Computed values

At the band alignment (HSE06, as a correction to r2SCAN+rVV10) level, a (001)-oriented surface of silicon disulfide (space group P4<sub>2</sub>/nmc, tetragonal) shows a limiting barrier from rutile TiO2 by HSE06 of -2.09 eV, a barrier for holes from rutile TiO2 by HSE06 of -2.09 eV and a barrier for electrons from rutile TiO2 by HSE06 at the most stable face of 1.21 eV.
According to band alignment (HSE06, as a correction to r2SCAN+rVV10), a (010)-oriented surface of M'-thulium tantalate (remark: 4f levels left out) has a limiting barrier from rutile TiO2 by HSE06 of 0.50 eV, a barrier for holes from rutile TiO2 by HSE06 of 0.50 eV and a barrier for electrons from rutile TiO2 by HSE06 at the most stable face of 1.81 eV.